| Crystal | Space group | System | Method | Result |
|---|---|---|---|---|
| SrPdPtIn | R3m | - | r2SCAN meta-GGA | ρλ along the worst axis 30.8 ×10⁻¹⁶ Ω m² |
| MgMnAu4Al2 | R-3m | - | r2SCAN meta-GGA | modulus of rigidity 33.2 GPa; E 91.4 GPa; negative ratio of transverse to axial strain 0.38; mass per unit volume 11.7 g cm⁻³; bulk modulus under hydrostatic loading 124 GPa; universal anisotropy index A^U 2.6 |
| Rh3ZnIn2 | P4/mmm | - | r2SCAN meta-GGA | Re ε_r at 633 nm wavelength -0.33; ε″(633 nm) 20 |
| VO5I | Cc | - | r2SCAN+rVV10 | electron effective mass along the c axis 0.60 m_e; m_e* along b 7.9 m_e |
| Mo2LaO7F | P2/c | - | r2SCAN shifted to the HSE06 gap | n(589 nm) at 4° from the a axis 1.99; refractive index at 589 nm for light polarized nearly perpendicular to the ab plane 2.02; RI at 589 nm (along b) 2.02 |
| InMnF4 | P-1 | - | r2SCAN+U | elastic constant C45 -3.4 GPa; elastic constant C46 -14.3 GPa; elastic constant C56 -8.4 GPa |
| OsNaCsO4 | I-4 | - | r2SCAN meta-GGA | average electron effective mass 6.90 m_e |
| K3EuSi3O10H2 | Pnma | - | r2SCAN meta-GGA | bulk elastic modulus 50 GPa |
| VPbOF5 | Pbcm | - | r2SCAN shifted to the HSE06 gap | photon energy hν at the 1 per micron onset of direct absorption 3.85 eV; calculated absorption onset relative to the band gap 0.20 eV; photon energy hν at the 10 per micron onset of direct absorption 5.06 eV; α_dir(589 nm) 0.00 per μm; ideal solar cell efficiency for a 0.5 μm thick absorber with direct absorption only 0.3 % |
| MnPbLi2I6 | R3 | - | r2SCAN+U+rVV10 | ΔH_f -0.98 eV/atom |
| Na3SbF6 | P21/c | 121Sb Mössbauer spectrum | r2SCAN meta-GGA | isomeric shift of Sb referred to InSb -12.45 mm/s; Sb Mössbauer quadrupole coupling constant e²qQ -1.05 mm/s; Sb-site V_zz 2.40 ×10²¹ V/m²; electric field gradient asymmetry η at the antimony nucleus 0.95 |
| AgCe3GeS7 | P63 | - | r2SCAN meta-GGA | average electron effective mass 36.00 m_e |
| BiK5O5 | C2/c | - | HSE06 hybrid DFT | calculated electronic band gap 3.04 eV |
| Pd4Pt2Ag | R-3m | - | r2SCAN meta-GGA | net spin moment 0.25 μB/atom |
| GaNiCoSc | F-43m | - | r2SCAN meta-GGA | shortest Co–Ga distance 2.60 angstrom; shortest Sc–Ni distance 2.60 angstrom |
| MgCuF6 | R-3 | - | r2SCAN meta-GGA | Cu-site V_zz -12.8 ×10²¹ V/m²; electric field gradient asymmetry η at the copper nucleus 0.13; Cu quadrupolar coupling magnitude 68.3 MHz; frequency of the uppermost Cu NQR line 34.3 MHz; Mg-site V_zz -1.53 ×10²¹ V/m²; electric field gradient asymmetry η at the magnesium nucleus 0.11 |
| TaSr3N3 | P63/m | - | r2SCAN meta-GGA | energy separation between the two highest valence bands 0.00 eV |
| CsAgCoCl4 | P21/m | - | r2SCAN+U+rVV10 | spacing between the uppermost valence band and the next one of like spin 0.00 eV |
| LaMnAgGe2 | I-4m2 | - | r2SCAN meta-GGA | number of electrons in occupied 5d states per La atom 2.2; centre of gravity of the occupied La 5d states with respect to the Fermi energy -2.66 eV; number of electrons in occupied 4f states per La atom 0.2; centre of gravity of the occupied La 4f states with respect to the Fermi energy -1.79 eV; number of electrons in occupied 3d states per Mn atom 5.5; centre of gravity of the occupied Mn 3d states with respect to the Fermi energy -3.40 eV |
| Co3MnTi2 | P-3m1 | - | r2SCAN meta-GGA | Mn-site V_zz 0.11 ×10²¹ V/m²; electric field gradient asymmetry η at the manganese nucleus 0.00; Mn quadrupolar coupling magnitude 0.845 MHz; frequency of the uppermost Mn NQR line 0.254 MHz |
| Ag2SrTeSe | P3m1 | - | HSE06 hybrid DFT | calculated electronic band gap 1.23 eV |
| Sn2AgCa2 | P4/mbm | - | r2SCAN meta-GGA | C_abs/V of a small sphere in water (400–700 nm) 19 μm²/μm³; C_abs/V of a small sphere in water (700–1350 nm) 5.1 μm²/μm³ |
| Tl2MgC2O6 | R-3 | - | r2SCAN+rVV10 | electron effective mass in the ab plane 0.49 m_e |
| PdNiLa2As2 | P-6m2 | - | r2SCAN meta-GGA | interband ε_2 at 0.5 eV 1.9; interband ε_2 at 0.75 eV 2.3; interband ε_2 at 1 eV 8.3; interband ε_2 at 1.25 eV 26; interband ε_2 at 1.5 eV 19; interband ε_2 at 2 eV 18 |